| Compound | System | Functional | Result |
|---|---|---|---|
| gaseous TiF4(SMe2)⁺ | doublet, in loosely held pieces, cation of: (dimethyl sulfide)tetrafluorotitanium | ωB97X-D3(BJ) | minimum Ti-F distance 1.730 angstrom; Ti–S separation 4.538 angstrom |
| gaseous TiF4(SMe2)⁻ | doublet, anion of: (dimethyl sulfide)tetrafluorotitanium | ωB97X-D3(BJ) | min. Ti-F distance (centre to ligand) 1.874 angstrom; center-to-ligand d_max(Ti–F) 1.907 angstrom; Ti–S separation 2.783 angstrom; smallest fluorine–titanium–fluorine angle 98 °; ∠(F–Ti–F)_max 135 °; smallest fluorine–titanium–sulfur angle 79 ° |
| gaseous TiF4(AsH3)⁻ | doublet, anion of: (arsine)tetrafluorotitanium | ωB97X-D3(BJ) | min. Ti-F distance (centre to ligand) 1.863 angstrom; center-to-ligand d_max(Ti–F) 1.873 angstrom; Ti–As separation 3.853 angstrom; smallest arsenic–titanium–fluorine angle 50 °; maximum As-Ti-F angle 174 °; smallest fluorine–titanium–fluorine angle 102 ° |
| gaseous TiF4(thf) | thf: tetrahydrofuran | PBE0-D3(BJ) | smallest Ti-F interatomic distance, central atom to ligand 1.755 angstrom; max. Ti-F bond length (central atom to ligand) 1.766 angstrom; r(Ti-O) between the central atom and the ligand 2.222 angstrom; intrinsic atomic orbital charge on the central Ti 1.77 e; q_Bader(Ti), central atom 2.50 e |
| gaseous TiF4(C2H4) | name: (ethylene)tetrafluorotitanium | ωB97X-D3(BJ) | min. Ti-F distance (centre to ligand) 1.744 angstrom; center-to-ligand d_max(Ti–F) 1.757 angstrom; min. Ti-C distance (centre to ligand) 2.994 angstrom; center-to-ligand d_max(Ti–C) 3.011 angstrom; smallest C2H4-Ti-F angle 74 degrees; largest C2H4-Ti-F angle 176 degrees |
| gaseous TiF4(CO) | name: carbonyltetrafluorotitanium | ωB97X-D3(BJ) | min. Ti-F distance (centre to ligand) 1.743 angstrom; center-to-ligand d_max(Ti–F) 1.754 angstrom; Ti–C separation 2.756 angstrom; smallest carbon–titanium–fluorine angle 76 °; maximum C-Ti-F angle 180 °; smallest fluorine–titanium–fluorine angle 104 ° |
| gaseous TiF4(py) | name: tetrafluoro(pyridine)titanium | ωB97X-D3(BJ) | min. Ti-F distance (centre to ligand) 1.764 angstrom; center-to-ligand d_max(Ti–F) 1.775 angstrom; Ti–N separation 2.301 angstrom; smallest fluorine–titanium–fluorine angle 97 °; ∠(F–Ti–F)_max 121 °; smallest fluorine–titanium–nitrogen angle 82 ° |
| gaseous TiF4(OMe2)⁻ | doublet, anion of: (dimethyl ether)tetrafluorotitanium | ωB97X-D3(BJ) | min. Ti-F distance (centre to ligand) 1.874 angstrom; center-to-ligand d_max(Ti–F) 1.903 angstrom; Ti–O separation 2.466 angstrom; smallest fluorine–titanium–fluorine angle 98 °; ∠(F–Ti–F)_max 133 °; smallest fluorine–titanium–oxygen angle 78 ° |
| gaseous TiF4(AsH3)⁺ | doublet, in loosely held pieces, cation of: (arsine)tetrafluorotitanium | ωB97X-D3(BJ) | minimum Ti-F distance 1.725 angstrom; Ti–As separation 4.314 angstrom |